Simulation summary

gas-phase reaction Bi(NHtBu)3 → Bi(NHtBu)2 + NHtBu
functional: a collision-limit estimate on PBE0-D3(BJ)
remark: not checked against measurements
log10(k∞,max/s⁻¹) at 200 °C: -2.6
log10(k∞,max/s⁻¹) at 300 °C: 1.5
log10(k∞,max/s⁻¹) at 400 °C: 4.4